Simulation summary

1. amorphous indium zinc oxide with an atomic In:Zn ratio of 1:5, Zn atom (bonded to 4 O; 3.66 Å from the defect) at interstitial H (charge -1; as H on metal; nearest metals Zn at 1.6 Å, Zn at 1.7 Å, Zn at 2.9 Å, Zn at 3.2 Å and Zn at 3.2 Å): LAK on r²SCAN geometries (remark: such values missed their lab check; a learned potential made the glass; usually not the lowest form at this charge; includes a lasting rearrangement of the glass) quadrupole coupling C_Q of ⁶⁷Zn 17.0 MHz
2. amorphous multicomponent oxide with In, Ga and Zn cations in a mole ratio of 2:1:3, Zn atom (bonded to 4 O at 1.92 to 2.10 Å), defect-free, quenched sample 7: LAK on r²SCAN geometries (remark: such values missed their lab check; a learned potential made the glass) quadrupole coupling C_Q of ⁶⁷Zn 29.6 MHz
3. amorphous multicomponent oxide with In, Ga and Zn cations in a mole ratio of 1:3:2, Zn atom (bonded to 5 O; to 4 O without the defect; 2.46 Å from the defect) at interstitial H (charge +1; as a hydroxyl; nearest metals Ga at 2.3 Å, Ga at 2.4 Å, Zn at 2.5 Å, Zn at 2.9 Å and Ga at 3.1 Å): r²SCAN (remark: such values missed their lab check; a learned potential made the glass; includes a lasting rearrangement of the glass; the sign means little, as η is near 1) quadrupole coupling C_Q of ⁶⁷Zn 8.3 MHz, field-gradient asymmetry η 0.95
4. amorphous gallium zinc oxide with an atomic Ga:Zn ratio of 1:5, Zn atom (bonded to 4 O; 2.89 Å from the defect) at interstitial H (charge -1; as H on metal; nearest metals Zn at 1.8 Å, Zn at 1.8 Å, Zn at 2.6 Å, Zn at 2.8 Å and Zn at 2.8 Å): HSE06 on r²SCAN geometries (remark: such values missed their lab check; a learned potential made the glass; usually not the lowest form at this charge) quadrupole coupling C_Q of ⁶⁷Zn 19.6 MHz
5. amorphous multicomponent oxide with In, Ga and Zn cations in a mole ratio of 5:1:6, Zn atom (bonded to 4 O; 2.35 Å from the defect) at interstitial H (charge -1; as a hydroxyl; nearest metals Zn at 2.3 Å, Zn at 2.4 Å, Zn at 2.5 Å, In at 2.9 Å and Zn at 2.9 Å): LAK on r²SCAN geometries (remark: such values missed their lab check; a learned potential made the glass; it may ionize in a larger cell; metals trap two of the electrons, and in HSE06 such forms are almost never as stable as charge +1; includes a lasting rearrangement of the glass) quadrupole coupling C_Q of ⁶⁷Zn 29.5 MHz
6. amorphous indium zinc oxide with an atomic In:Zn ratio of 1:3, Zn atom (bonded to 4 O at 1.94 to 1.99 Å), defect-free, quenched sample 6: LAK on r²SCAN geometries (remark: such values missed their lab check; a learned potential made the glass) quadrupole coupling C_Q of ⁶⁷Zn -12.2 MHz
7. amorphous indium zinc oxide with an atomic In:Zn ratio of 1:2, Zn atom (bonded to 4 O; 3.51 Å from the defect) at interstitial H (charge -1; as H on metal; nearest metals Zn at 1.6 Å, Zn at 1.7 Å, In at 2.8 Å, Zn at 2.8 Å and Zn at 3.3 Å): LAK on r²SCAN geometries (remark: such values missed their lab check; a learned potential made the glass; usually not the lowest form at this charge) quadrupole coupling C_Q of ⁶⁷Zn 17.7 MHz
8. amorphous multicomponent oxide with In, Ga and Zn cations in a mole ratio of 1:1:2, Zn atom (bonded to 4 O at 1.94 to 2.14 Å) (the higher in coupling of 2 such), defect-free, quenched sample 7: LAK on r²SCAN geometries (remark: such values missed their lab check; a learned potential made the glass) quadrupole coupling C_Q of ⁶⁷Zn 25.4 MHz
9. amorphous gallium zinc oxide with an atomic Ga:Zn ratio of 1:2, Zn atom (bonded to 4 O; 2.57 Å from the defect) at interstitial H (charge -1; as a hydroxyl; nearest metals Zn at 2.5 Å, Zn at 2.6 Å, Ga at 2.7 Å, Zn at 2.7 Å and Ga at 2.7 Å): r²SCAN (remark: such values missed their lab check; a learned potential made the glass; metals trap two of the electrons, and in HSE06 such forms are almost never as stable as charge +1; includes a lasting rearrangement of the glass) quadrupole coupling C_Q of ⁶⁷Zn -10.1 MHz, field-gradient asymmetry η 0.49
10. amorphous gallium zinc oxide with an atomic Ga:Zn ratio of 1:1, Zn atom (bonded to 4 O at 1.90 to 2.06 Å) (the higher in coupling of 2 such), defect-free, quenched sample 3: r²SCAN with semicore states (remark: such values missed their lab check; a learned potential made the glass) quadrupole coupling C_Q of ⁶⁷Zn 25.1 MHz
11. amorphous multicomponent oxide with In, Ga and Zn cations in a mole ratio of 1:1:4, Zn atom (bonded to 4 O; 2.86 Å from the defect) at interstitial H (charge +1; as a hydroxyl; nearest metals Zn at 2.3 Å, Ga at 2.6 Å, Ga at 2.7 Å, In at 2.9 Å and Zn at 2.9 Å): LAK on r²SCAN geometries (remark: such values missed their lab check; a learned potential made the glass) quadrupole coupling C_Q of ⁶⁷Zn -16.7 MHz
12. amorphous InGaZnO4, Zn atom (bonded to 5 O; 3.61 Å from the defect) at an O vacancy holding one H (charge -1; as H on metal; the missing O was bonded to 1 In, 1 Ga and 1 Zn; nearest metals Zn at 1.7 Å, In at 1.9 Å, Ga at 2.3 Å, Ga at 2.6 Å and Ga at 3.1 Å): r²SCAN (remark: such values missed their lab check; a learned potential made the glass; it may ionize in a larger cell; metals trap two of the electrons, and in HSE06 such forms are almost never as stable as charge +1) quadrupole coupling C_Q of ⁶⁷Zn -15.1 MHz, field-gradient asymmetry η 0.79
13. amorphous multicomponent oxide with In, Ga and Zn cations in a mole ratio of 5:1:3, Zn atom (bonded to 4 O at 1.96 to 2.08 Å), defect-free, quenched sample 5: r²SCAN with semicore states (remark: such values missed their lab check; a learned potential made the glass) quadrupole coupling C_Q of ⁶⁷Zn -10.4 MHz
14. amorphous Ga-Zn oxide (Ga:Zn = 2:1), Zn atom (bonded to 4 O; 2.54 Å from the defect) at interstitial H (charge +1; as a hydroxyl; nearest metals Ga at 2.4 Å, Zn at 2.5 Å, Zn at 2.6 Å, Ga at 2.7 Å and Ga at 3.0 Å): LAK on r²SCAN geometries (remark: such values missed their lab check; a learned potential made the glass; includes a lasting rearrangement of the glass) quadrupole coupling C_Q of ⁶⁷Zn 22.3 MHz